Crystal; Symmetry; Functional; E_f [eV per atom]; measured
Tl3ScF6; Imm2, #44; r2SCAN; -2.83; -
Cs10Fe2O3Te5; P-3m1, #164; r2SCAN+rVV10; -1.34; -
barium titanate; C2, #5; r2SCAN; -3.38; BaTiO3 (P4mm): formation enthalpy = -1659.8 kJ/mol, or -3.4405 eV/atom (298 K)
GdIr2Ge2; P4/nmm, #129; r2SCAN; -0.82; -
KNa2AuO2; Pnnm, #58; r2SCAN+rVV10; -1.22; -
Mn4Ni3Sb4; P-43m; PBE; -0.09; -
Sc6RuRhAl; Immm, #71; r2SCAN; -0.52; -
Cs2NiO3; Cmcm, #63; r2SCAN; -1.21; -
HgTiO3; R3c; PBE; -1.84; -
EuInGeH; P3m1; r2SCAN; -0.50; -
HfTe2Se3; Cmcm, #63; r2SCAN; -0.73; -
Na8Li25F33; P-1, #2; r2SCAN+rVV10; -3.10; -
ferrous hydroxychloride; R-3, #148; r2SCAN; -1.16; -
pyroxene NaMnGe2O6; -; r2SCAN+U; -1.99; -
Ca2AlNbO6; P21/c; HSE06; -3.10; -
GdPd2In; Fm-3m, #225; PBE; -0.78; -
Ca(HF2)2; Fddd; PBE; -2.62; -
Sr2MgHg3Bi4; P3m1, #156; r2SCAN+rVV10; -0.43; -
Er2Mo2C3; C2/m; r2SCAN; -0.49; -
BaCuF2; Fm-3m; PBE; -1.96; -
La2MoO6; Fm-3m, #225; PBE; -2.62; -
Li13Al2Si2; R-3m; PBE; -0.18; -
GdScWO6; P321, #150; r2SCAN+U; -3.23; -
niobium indium carbide; P-3m1, #164; r2SCAN; -0.41; -
Cs2NaTlW2O8; P3m1; HSE06; -2.04; -
Mg2V2O5; C2/m, #12; r2SCAN+rVV10; -2.76; -
Ba2LuVO6; Fm-3m, #225; r2SCAN+rVV10; -3.29; -
KGdF4; P4/mmm, #123; r2SCAN; -3.95; -
CsCo3O6; C2, #5; r2SCAN+U; -1.24; -
CaZn; Pm-3m, #221; r2SCAN+rVV10; -0.22; -
V6S5Cl2; Cm, #8; r2SCAN; -1.41; -
Ag2ZnGeTe4; I-42m, #121; r2SCAN+rVV10; -0.15; -